Computed values

With LAK on r2SCAN geometries, we obtain for an O atom (bonded to 1 In and 3 Zn; 2.95 Å from the defect) at an O vacancy holding one H (charge -1; as H on metal; the missing O was bonded to 1 In, 1 Ga and 2 Zn; nearest metals Ga at 1.9 Å, In at 2.2 Å, Zn at 2.2 Å, Zn at 2.7 Å and Zn at 3.6 Å) in amorphous InGaZnO<sub>4</sub> quenched at 270 K/ps (remark: such values missed their lab check; a learned potential made the glass; it may ionize in a larger cell; metals trap two of the electrons, and in HSE06 such forms are almost never as stable as charge +1) a ¹⁷O quadrupolar coupling constant C_Q of 1.23 MHz.